Calculated properties

Sn5Zn2Se3Te4 (space group Imm2, #44) | r2SCAN-L | theoretical band-gap energy: 0.00 eV
Ag2AsOF5 (space group Imm2, #44), -1% biaxial strain in the (001) plane | HSE06 | length of lattice vector a: 6.286 Å | unit cell dimension b: 7.768 Å | lattice parameter c: 6.545 Å | density ρ: 4.174 g/cm^3 | nearest-neighbor distance averaged over all atoms: 1.852 Å | smallest first-neighbour distance of fluorine: 1.766 Å
HfV3O8 (space group C2/m, #12) | r²SCAN | volume per atom: 10.4 Å^3/atom
GeSi3 (space group P-4m2, #115) | GFN1-xTB (tight binding) | volume per atom: 22.6 Å^3/atom